Calculated properties

- Al(Me-amd)I2 adsorbed on Al-terminated Ni₂Al₃(101̄1), Me-amd: N,N'-dimethylacetamidinate: rev-vdW-DF2 (remark: this method missed its lab check on binding energies; an adsorbate has partly split; some starts fell apart, so it may be short-lived) Gibbs free energy change on adsorption (harmonic) at 200 °C and 10 Pa -1.08 eV, Gibbs free energy change on adsorption (harmonic) at 300 °C and 10 Pa -0.73 eV, Gibbs free energy change on adsorption (harmonic) at 400 °C and 10 Pa -0.38 eV
- Al(CH3)2Cp adsorbed on Al/Ru-terminated RuAl(110): RPBE//rev-vdW-DF2 (remark: the same calculation in rev-vdW-DF2 missed its lab check on binding energies; an adsorbate's ring lies on the surface, and has nearly left its metal; some starts fell apart, so it may be short-lived) Gibbs free energy change on adsorption (harmonic) at 200 °C and 10 Pa 0.54 eV, Gibbs free energy change on adsorption (harmonic) at 300 °C and 10 Pa 0.88 eV, Gibbs free energy change on adsorption (harmonic) at 400 °C and 10 Pa 1.21 eV
- Al(C₂H₅)₂Cl adsorbed on RhAl(110) exposing both Al and Rh atoms: r2SCAN+rVV10//rev-vdW-DF2 (remark: the same calculation in rev-vdW-DF2 missed its lab check on binding energies) Gibbs free energy change on adsorption (harmonic) at 400 °C and 10 Pa -0.05 eV
- SiBr₂ adsorbed on tetragonal MoSi₂(110) with mixed Mo/Si termination: optB88-vdW//rev-vdW-DF2 (remark: the same calculation in rev-vdW-DF2 missed its lab check on binding energies; some starts fell apart, so it may be short-lived) Gibbs free energy change on adsorption (harmonic) at 200 °C and 10 Pa -1.67 eV, Gibbs free energy change on adsorption (harmonic) at 300 °C and 10 Pa -1.41 eV, Gibbs free energy change on adsorption (harmonic) at 400 °C and 10 Pa -1.14 eV
- MoOI adsorbed on the Si-terminated Mo₅Si₃(110) surface: r2SCAN+rVV10//rev-vdW-DF2 (remark: the same calculation in rev-vdW-DF2 missed its lab check on binding energies) Gibbs free energy change on adsorption (harmonic) at 200 °C and 10 Pa -3.88 eV, Gibbs free energy change on adsorption (harmonic) at 300 °C and 10 Pa -3.57 eV, Gibbs free energy change on adsorption (harmonic) at 400 °C and 10 Pa -3.27 eV
- Al(C₂H₅)₂I adsorbed on the Al/Cu-terminated (101) surface of θ-CuAl₂: rev-vdW-DF2 (remark: this method missed its lab check on binding energies; a bond is so stretched that an adsorbate may be little more than its pieces) Gibbs free energy change on adsorption (harmonic) at 200 °C and 10 Pa -0.39 eV, Gibbs free energy change on adsorption (harmonic) at 300 °C and 10 Pa -0.13 eV, Gibbs free energy change on adsorption (harmonic) at 400 °C and 10 Pa 0.12 eV
- AlH3 adsorbed on Al-terminated NiAl(100): optB88-vdW//rev-vdW-DF2 (remark: the same calculation in rev-vdW-DF2 missed its lab check on binding energies) Gibbs free energy change on adsorption (harmonic) at 200 °C and 10 Pa -1.54 eV, Gibbs free energy change on adsorption (harmonic) at 300 °C and 10 Pa -1.28 eV, Gibbs free energy change on adsorption (harmonic) at 400 °C and 10 Pa -1.02 eV
- ZrI₃* on Al-terminated D0₂₃ (tI16) ZrAl₃(110): optB88-vdW//rev-vdW-DF2 (remark: the same calculation in rev-vdW-DF2 missed its lab check on binding energies) Gibbs free energy change on adsorption (harmonic) at 200 °C and 10 Pa -1.97 eV, Gibbs free energy change on adsorption (harmonic) at 300 °C and 10 Pa -1.69 eV, Gibbs free energy change on adsorption (harmonic) at 400 °C and 10 Pa -1.41 eV
- SiH₃OCH₃ on Si-terminated HfSi(210) (b < c < a setting): optB88-vdW//rev-vdW-DF2 (remark: the same calculation in rev-vdW-DF2 missed its lab check on binding energies) Gibbs free energy change on adsorption (harmonic) at 200 °C and 10 Pa -0.31 eV, Gibbs free energy change on adsorption (harmonic) at 300 °C and 10 Pa -0.04 eV, Gibbs free energy change on adsorption (harmonic) at 400 °C and 10 Pa 0.23 eV
- C₆H₆* on Ir(100): optB88-vdW//rev-vdW-DF2 (remark: the same calculation in rev-vdW-DF2 missed its lab check on binding energies) Gibbs free energy change on adsorption (harmonic) at 200 °C and 10 Pa -1.62 eV, Gibbs free energy change on adsorption (harmonic) at 300 °C and 10 Pa -1.36 eV, Gibbs free energy change on adsorption (harmonic) at 400 °C and 10 Pa -1.09 eV
- CHCCCH* on Rh(100): optB88-vdW//rev-vdW-DF2 (remark: the same calculation in rev-vdW-DF2 missed its lab check on binding energies) Gibbs free energy change on adsorption (harmonic) at 200 °C and 10 Pa -3.41 eV, Gibbs free energy change on adsorption (harmonic) at 300 °C and 10 Pa -3.12 eV, Gibbs free energy change on adsorption (harmonic) at 400 °C and 10 Pa -2.84 eV
- AlClI₂ on Al/Cu-terminated η2-CuAl(001) (axis setting b < c < a): r2SCAN+rVV10//rev-vdW-DF2 (remark: the same calculation in rev-vdW-DF2 missed its lab check on binding energies) Gibbs free energy change on adsorption (harmonic) at 200 °C and 10 Pa -1.18 eV, Gibbs free energy change on adsorption (harmonic) at 300 °C and 10 Pa -0.91 eV, Gibbs free energy change on adsorption (harmonic) at 400 °C and 10 Pa -0.65 eV